DFT results

cubic Ba₂ZnSn [#225] was studied in DFT-r2SCAN, where its reflectance at a wavelength of 450 nm equals 65 %, its reflectance at a wavelength of 550 nm equals 65 %, its reflectance at a wavelength of 633 nm equals 56 % and its reflectance at a wavelength of 650 nm equals 55 %.
Within DFT-r2SCAN, monoclinic Co₂PS₃ [#4] is found to have a mean Bader charge on cobalt atoms of 0.61 e, a mean Bader charge on phosphorus atoms of 0.13 e and a mean Bader charge on sulfur atoms of -0.45 e.